Calculated properties

B2 CoFe in Pm-3m, (110) surface, 11.9 Å film | DFT (r2SCAN) | magnetization M 2.34 μB/atom
Co, thin film exposing the (001) face, about 12 Å thick, with Cu for the outermost Co | RPBE | magnetization M 1.16 μB/atom